Q: What does r2SCAN+rVV10 give for NaPdBr4 [P21/c]?
A: The hole density of states mass is 9.1 m_e, the effective density of valence states at 300 K is 6.9e+20 per cm³ and the distance to the next valence band of its spin is 0.00 eV.